Calculated properties

PtAg3 (space group C2/m, #12) | HISS | mean atomic volume: 16.8 Å³ per atom
ScCoC2 (space group Amm2) | DFT-r2SCAN | mean atomic volume: 10.4 Å³ per atom